Calculated properties

crystal  system  method  post-adsorption work function φ [eV]
clean Mo(110) surface  intact adsorbed Ti(OiPr)4, coverage 0.65 per nm²  r²SCAN on r²SCAN+rVV10 geometries  3.06